GFN1-xTB (tight binding) gives orthorhombic ordered Zr<sub>2</sub>Se<sub>0.25</sub>S<sub>0.75</sub> (No. 44) (remark: doubtful: it includes the strain energy of another functional's geometry) an energy of mixing from Zr2S and Zr2Se in the P63/mmc structure of -7.920 meV/atom.